First-principles data

D03 Fe₃Si, substitutional Ir impurity at the Fe site (Ir_Fe) (next to 8 Fe), 1 in 24
functional: GGA-PBEsol
cell length a: 5.553 Å
⟨d_NN⟩ (dopant site, 8-fold coordination): 2.442 Å
relative change in volume per atom: 1.357 %

As3 Ga3 In5 Sb5 [Cm], substitutional Te impurity at the As site (Te_As) (site 1 of 3), 1 in 6
functional: r²SCAN
cell length a: 29.10 Å
b lattice parameter: 4.468 Å
lattice constant c: 7.661 Å
⟨d_NN⟩ (dopant site, 4-fold coordination): 2.826 Å
relative change in volume per atom: 2.311 %

rock salt ScN, substitutional Sb impurity at the Sc site (Sb_Sc), 1 in 16
functional: r²SCAN
cell length a: 4.509 Å
⟨d_NN⟩ (dopant site, 6-fold coordination): 2.198 Å
relative change in volume per atom: -0.030 %

S3 Se1 Ta1 W1, 2D sheet
functional: r²SCAN
cell length a: 3.303 Å
b lattice parameter: 5.728 Å
thickness excluding van der Waals radii: 3.247 Å